Computed values

We ran LAK on r2SCAN geometries on a Ga atom (neighbours O at 1.83, 1.84, 1.84 and 1.92 Å; nearest metal Zn at 3.16 Å; 2.75 Å from the defect) at interstitial H (charge 0; as H on metal; nearest metals Zn at 1.8 Å, Ga at 2.7 Å, Zn at 2.8 Å, Ga at 3.1 Å and Ga at 3.2 Å) in amorphous InGaZnO4 (cooled at 3 K/ps) (remark: a learned potential made the glass; the isotropic part lacks core polarization; this form is never the stable one in HSE06) and found that its ⁶⁹Ga isotropic HFC constant is -21.3 MHz, its gallium-69 principal hyperfine value of least magnitude is -20.6 MHz, its intermediate-magnitude principal value of the ⁶⁹Ga hyperfine tensor is -21.7 MHz and its principal ⁶⁹Ga hyperfine coupling constant of largest magnitude is -21.7 MHz.

When a Ga atom (neighbours O at 1.82, 1.84 and 1.84 Å; nearest metal Ga at 3.16 Å; 1.8 Å from the defect) with the most spin in its sphere at an O vacancy (charge +1; the missing O was bonded to 1 In and 2 Ga; nearest metals Ga at 1.8 Å, In at 2.1 Å, Ga at 2.6 Å, Ga at 3.4 Å and Ga at 3.7 Å) in a-InGaZnO (In:Ga:Zn = 2:3:1) is calculated with LAK on r2SCAN geometries (remark: not checked against measurements; a learned potential made the glass; the isotropic part lacks core polarization; this form is never the stable one in HSE06), the ⁶⁹Ga isotropic HFC constant is 944 MHz, the gallium-69 principal hyperfine value of least magnitude is 893 MHz, the intermediate-magnitude principal value of the ⁶⁹Ga hyperfine tensor is 895 MHz and the principal ⁶⁹Ga hyperfine coupling constant of largest magnitude is 1044 MHz.

When a Ga atom (neighbours O at 1.80, 1.82, 1.87 and 1.91 Å; nearest metal Ga at 3.20 Å; 4.25 Å from the defect) at an O vacancy (charge +1; the missing O was bonded to 2 Ga and 1 Zn; nearest metals Zn at 1.9 Å, Ga at 1.9 Å, Ga at 2.5 Å, Ga at 3.1 Å and Ga at 3.2 Å) in amorphous GaZnO_x (Ga/Zn = 2/1) is calculated with HSE06 on r2SCAN geometries (remark: not checked against measurements; a learned potential made the glass; this method's Ga and In couplings were 30 to 70% too small in two measured radicals; the isotropic part lacks core polarization; this form is never the stable one in HSE06), the ⁶⁹Ga isotropic HFC constant is 55.3 MHz, the gallium-69 principal hyperfine value of least magnitude is 51.9 MHz, the intermediate-magnitude principal value of the ⁶⁹Ga hyperfine tensor is 52.2 MHz and the principal ⁶⁹Ga hyperfine coupling constant of largest magnitude is 62.0 MHz.

When a Ga atom (neighbours O at 1.82, 1.84, 1.86 and 1.97 Å; nearest metal Ga at 3.08 Å; 4.47 Å from the defect) at an O vacancy holding one H (charge 0; as H on metal; the missing O was bonded to 3 Ga; nearest metals Ga at 1.8 Å, Ga at 2.0 Å, Ga at 2.1 Å, Ga at 3.2 Å and Ga at 3.4 Å) in amorphous GaZnO_x (Ga/Zn = 5/1) is calculated with HSE06 on r2SCAN geometries (remark: not checked against measurements; a learned potential made the glass; it may ionize in a larger cell; this method's Ga and In couplings were 30 to 70% too small in two measured radicals; the isotropic part lacks core polarization; this form is never the stable one in HSE06), the ⁶⁹Ga isotropic HFC constant is 193 MHz, the gallium-69 principal hyperfine value of least magnitude is 190 MHz, the intermediate-magnitude principal value of the ⁶⁹Ga hyperfine tensor is 190 MHz and the principal ⁶⁹Ga hyperfine coupling constant of largest magnitude is 200 MHz.

We ran r2SCAN on a Ga atom (neighbours O at 1.82, 1.84, 1.85 and 1.89 Å; nearest metal Ga at 3.10 Å; 4.08 Å from the defect) at interstitial H (charge 0; as H on metal; nearest metals Zn at 1.7 Å, Zn at 1.9 Å, Ga at 3.1 Å, Zn at 3.4 Å and Ga at 3.6 Å) in amorphous GaZnO_x (Ga/Zn = 1/1) (remark: a learned potential made the glass; the structure isn't a minimum in HSE06; this method's Ga and In couplings were 30 to 70% too small in two measured radicals; the isotropic part lacks core polarization; this form is never the stable one in HSE06) and found that its ⁶⁹Ga isotropic HFC constant is -14.5 MHz, its gallium-69 principal hyperfine value of least magnitude is -12.9 MHz, its intermediate-magnitude principal value of the ⁶⁹Ga hyperfine tensor is -14.9 MHz and its principal ⁶⁹Ga hyperfine coupling constant of largest magnitude is -15.7 MHz.

When a Ga atom (neighbours O at 1.80, 1.80, 1.89 and 1.89 Å; nearest metal Ga at 3.06 Å; 4.73 Å from the defect) at an O vacancy (charge +1; the missing O was bonded to 1 In, 1 Ga and 1 Zn; nearest metals In at 2.0 Å, Ga at 2.1 Å, Zn at 2.2 Å, Ga at 3.3 Å and Ga at 3.7 Å) in a-InGaZnO (In:Ga:Zn = 1:4:1) is calculated with LAK on r2SCAN geometries (remark: not checked against measurements; a learned potential made the glass; the isotropic part lacks core polarization; this form is never the stable one in HSE06), the ⁶⁹Ga isotropic HFC constant is 53.6 MHz, the gallium-69 principal hyperfine value of least magnitude is 50.9 MHz, the intermediate-magnitude principal value of the ⁶⁹Ga hyperfine tensor is 51.3 MHz and the principal ⁶⁹Ga hyperfine coupling constant of largest magnitude is 58.6 MHz.

When a Ga atom (neighbours O at 1.81, 1.85, 1.88 and 1.94 Å; nearest metal Zn at 2.82 Å; 2.52 Å from the defect) at interstitial H (charge 0; as H on metal; nearest metals Zn at 1.8 Å, Zn at 1.8 Å, Ga at 2.5 Å, Zn at 2.9 Å and Zn at 3.0 Å) in a-InGaZnO (In:Ga:Zn = 1:1:2) is calculated with LAK on r2SCAN geometries (remark: a learned potential made the glass; the structure isn't a minimum in HSE06; the isotropic part lacks core polarization; this form is never the stable one in HSE06), the ⁶⁹Ga isotropic HFC constant is -45.2 MHz, the gallium-69 principal hyperfine value of least magnitude is -43.4 MHz, the intermediate-magnitude principal value of the ⁶⁹Ga hyperfine tensor is -44.5 MHz and the principal ⁶⁹Ga hyperfine coupling constant of largest magnitude is -47.6 MHz.

When a Ga atom (neighbours O at 1.82, 1.85, 1.94 and 1.94 Å; nearest metal Zn at 2.94 Å; 7.2 Å from the defect) at an O vacancy (charge +1; the missing O was bonded to 2 Ga and 1 Zn; nearest metals Zn at 2.0 Å, Ga at 2.3 Å, Ga at 2.4 Å, Ga at 3.0 Å and In at 3.4 Å) in a-InGaZnO (In:Ga:Zn = 1:3:2) is calculated with r2SCAN (remark: not checked against measurements; a learned potential made the glass; this method's Ga and In couplings were 30 to 70% too small in two measured radicals; the isotropic part lacks core polarization; this form is never the stable one in HSE06), the ⁶⁹Ga isotropic HFC constant is 50.5 MHz, the gallium-69 principal hyperfine value of least magnitude is 48.8 MHz, the intermediate-magnitude principal value of the ⁶⁹Ga hyperfine tensor is 48.9 MHz and the principal ⁶⁹Ga hyperfine coupling constant of largest magnitude is 53.9 MHz.

When a Ga atom (neighbours O at 1.85, 1.86, 1.89, 1.95 and 2.31 Å; nearest metal Ga at 2.96 Å; 2.68 Å from the defect) at interstitial H (charge 0; as unbonded H; nearest metals Ga at 2.4 Å, Ga at 2.4 Å, Ga at 2.5 Å, Ga at 2.7 Å and Ga at 3.0 Å) in amorphous Ga₂O₃ is calculated with r2SCAN (remark: a learned potential made the glass; this method's Ga and In couplings were 30 to 70% too small in two measured radicals; the isotropic part lacks core polarization; this form is never the stable one in HSE06), the ⁶⁹Ga isotropic HFC constant is -25.9 MHz, the gallium-69 principal hyperfine value of least magnitude is -25.3 MHz, the intermediate-magnitude principal value of the ⁶⁹Ga hyperfine tensor is -25.8 MHz and the principal ⁶⁹Ga hyperfine coupling constant of largest magnitude is -26.7 MHz.

When the metal with the most spin at an O vacancy (charge +1) in a-InGaZnO (In:Ga:Zn = 1:2:1) is calculated with HSE06 on r2SCAN geometries (remark: not checked against measurements; a learned potential made the glass; this method's Ga and In couplings were 30 to 70% too small in two measured radicals; the isotropic part lacks core polarization; such forms are almost never the stable ones; some sites aren't minima in HSE06), the isotropic ⁶⁹Ga hyperfine coupling (mean over 24 sites where that is Ga) is 2103 MHz, the isotropic ⁶⁹Ga hyperfine coupling (lowest of 24 sites where that is Ga) is 757 MHz, the isotropic ⁶⁹Ga hyperfine coupling (highest of 24 sites where that is Ga) is 4026 MHz and the scatter (1σ) of the isotropic ⁶⁹Ga hyperfine coupling (over 24 sites where that is Ga) is 1011 MHz.

We ran LAK on r2SCAN geometries on a Ga atom (neighbours O at 1.82, 1.82 and 1.86 Å; nearest metal In at 2.82 Å; 1.54 Å from the defect) at an O vacancy (charge +1; the missing O was bonded to 1 In and 2 Ga; nearest metals Ga at 1.5 Å, Ga at 2.1 Å, In at 2.2 Å, Ga at 3.4 Å and Ga at 3.4 Å) in amorphous InGaO_x (In/Ga = 1/2) (remark: not checked against measurements; a learned potential made the glass; the isotropic part lacks core polarization; this form is never the stable one in HSE06) and found that its ⁶⁹Ga isotropic HFC constant is 788 MHz, its gallium-69 principal hyperfine value of least magnitude is 722 MHz, its intermediate-magnitude principal value of the ⁶⁹Ga hyperfine tensor is 727 MHz and its principal ⁶⁹Ga hyperfine coupling constant of largest magnitude is 915 MHz.

When a Ga atom (neighbours O at 1.87, 1.89 and 1.91 Å; nearest metal Zn at 3.18 Å; 1.8 Å from the defect) with the most spin in its sphere at an O vacancy (charge +1; the missing O was bonded to 1 In, 1 Ga and 1 Zn; nearest metals Ga at 1.8 Å, Zn at 2.1 Å, In at 2.4 Å, Zn at 3.3 Å and Zn at 3.8 Å) in amorphous In-Ga-Zn oxide (In:Ga:Zn = 5:1:6) is calculated with HSE06 on r2SCAN geometries (remark: not checked against measurements; a learned potential made the glass; it may ionize in a larger cell; this method's Ga and In couplings were 30 to 70% too small in two measured radicals; the isotropic part lacks core polarization; this form is never the stable one in HSE06), the ⁶⁹Ga isotropic HFC constant is 2420 MHz, the gallium-69 principal hyperfine value of least magnitude is 2353 MHz, the intermediate-magnitude principal value of the ⁶⁹Ga hyperfine tensor is 2356 MHz and the principal ⁶⁹Ga hyperfine coupling constant of largest magnitude is 2552 MHz.

We ran LAK on r2SCAN geometries on a Ga atom (neighbours O at 1.83, 1.91 and 1.91 Å; nearest metal Ga at 3.04 Å; 1.8 Å from the defect) with the most spin in its sphere at an O vacancy (charge +1; the missing O was bonded to 3 Ga; nearest metals Ga at 1.8 Å, Ga at 1.8 Å, Ga at 2.1 Å, Ga at 3.6 Å and Ga at 3.7 Å) in amorphous InGaO_x (In/Ga = 1/5) (remark: not checked against measurements; a learned potential made the glass; the isotropic part lacks core polarization; this form is never the stable one in HSE06) and found that its ⁶⁹Ga isotropic HFC constant is 2518 MHz, its gallium-69 principal hyperfine value of least magnitude is 2448 MHz, its intermediate-magnitude principal value of the ⁶⁹Ga hyperfine tensor is 2449 MHz and its principal ⁶⁹Ga hyperfine coupling constant of largest magnitude is 2658 MHz.

We ran HSE06 on r2SCAN geometries on a Ga atom (neighbours O at 1.82, 1.82, 1.86 and 1.90 Å; nearest metal Zn at 2.93 Å; 6.77 Å from the defect) at an O vacancy holding one H (charge 0; as H on metal; the missing O was bonded to 2 In, 1 Ga and 1 Zn; nearest metals In at 1.9 Å, Zn at 2.0 Å, Ga at 2.6 Å, In at 2.6 Å and Zn at 3.0 Å) in a-InGaZnO (In:Ga:Zn = 1:3:6) (remark: not checked against measurements; a learned potential made the glass; this method's Ga and In couplings were 30 to 70% too small in two measured radicals; the isotropic part lacks core polarization; this form is never the stable one in HSE06) and found that its ⁶⁹Ga isotropic HFC constant is 37.9 MHz, its gallium-69 principal hyperfine value of least magnitude is 36.6 MHz, its intermediate-magnitude principal value of the ⁶⁹Ga hyperfine tensor is 36.7 MHz and its principal ⁶⁹Ga hyperfine coupling constant of largest magnitude is 40.3 MHz.